Calculated properties

Within r2SCAN-D4//PBE0-D3(BJ), the gas-phase reaction ZnH(OMe) → ZnH2 + HCHO (remark: not checked against measurements) is found to have a reaction enthalpy at 298 K of 135.0 kJ/mol.
Al(CH3CH(CH2)CH3)I2 adsorbed on Al/Sc-terminated Al3Sc(111) was studied in detailed balance with unit sticking on r2SCAN+rVV10//rev-vdW-DF2 (remark: the same calculation in rev-vdW-DF2 missed its lab check on binding energies; some starts fell apart, so it may be short-lived), where its log10 of the desorption rate constant in s⁻¹ (200 °C) equals -7.7, its log10 of the desorption rate constant in s⁻¹ (300 °C) equals -3.2 and its log10 of the desorption rate constant in s⁻¹ (400 °C) equals -0.1.
the reaction CH2N* → CH2* + N* on Al-terminated Al3Ta(110) was studied in harmonic transition-state theory on rev-vdW-DF2 (remark: this method missed its lab check on barriers), where its log10 of the forward rate constant in s⁻¹ (200 °C) equals 1.0, its log10 of the forward rate constant in s⁻¹ (300 °C) equals 3.2, its log10 of the forward rate constant in s⁻¹ (400 °C) equals 4.7 and its log10 of the backward rate constant in s⁻¹ (300 °C, per site at unit coverages) equals 1.5.
K on Mg's site in MgO [Fm-3m] (charge -1, no free-carrier scattering, 1e20 defects/cm³) was studied in r2SCAN + T-matrix and Boltzmann transport (remark: this method missed its lab check on dopants that give free carriers; the defect's scattering is probably a little low), where its lattice thermal conductivity at 300 K (with only the defect's force-constant change) equals 43.8 W/(m K).
Within r2SCAN meta-GGA, titanium disilicide [Fddd, No. 70] (C54 structure, axes b < a < c, in compression along [010], other stresses relaxed) is found to have a volume change (at 12% compressive strain) of -7.2 %.
Within RPBE, the Σ9 (771)/(-5-57)[1-10] asymmetric tilt grain boundary in rock-salt TiN (remark: not checked against measurements; a lower structure may exist) is found to have a grain boundary energy of 2.174 J/m².
Within HSE06//r2SCAN+rVV10, HF-adsorbed β-Si3N4(0001) (2.7 HF per nm², starting termination 6.0 F and 6.0 NH per nm²) (A = 1.50 nm² per surface cell) (remark: a rebuilt layer, which a real surface needn't reach) is found to have a highest occupied level of the slab's upper half (relative to vacuum) of -6.89 eV and a lowest unoccupied level of the slab's upper half (relative to vacuum) of -1.16 eV.
Within HSE06 hybrid DFT, the complex formed by Si-site P and the H interstitial in disilicon dinitride oxide [Cmc21, No. 36] (charge +1, spin 1/2, about C1 symmetry, nucleus: N with 3 Si at 1.71 to 1.74 Å, 2.54 Å from the atom with the most spin) (remark: this charge is never the stable one) is found to have a net p spin on the atom (in its PAW sphere) of 0.022 electrons.